Simulation summary

Within hybrid DFT (HSE06), a Sb_{V} center in tetragonal Ta2VO6 (P4_2/mnm) (1 in 4) (remark: not the ground state; doubtful: the moment doesn't fit the electron count, so bands are partly filled on this k-mesh) is found to have a calculated largest Eg near the Fermi energy of 1.364 eV, a calculated highest occupied to lowest unoccupied eigenvalue gap of 0.000 eV, a M_tot per cell of 8.75 μ_B and a maximum local spin moment of 2.569 μ_B.
Within hybrid DFT (HSE06), a Lu_{Ba} center in double perovskite Ba2InTaO6 (1 in 8) is found to have a calculated largest Eg near the Fermi energy of 4.690 eV and a calculated highest occupied to lowest unoccupied eigenvalue gap of 0.000 eV.
Within DFT (r2SCAN), Y substituting for La in LaGe2NbO8 (I-4) (1 in 4) is found to have a calculated largest Eg near the Fermi energy of 3.090 eV and a calculated highest occupied to lowest unoccupied eigenvalue gap of 3.090 eV.
Within CAM-B3LYP, Cd substituting for Al in AlTiNbO6 (Cc) (1 in 4) is found to have a calculated largest Eg near the Fermi energy of 5.957 eV, a calculated highest occupied to lowest unoccupied eigenvalue gap of 5.957 eV, a M_tot per cell of 1 μ_B and a maximum local spin moment of 0.723 μ_B.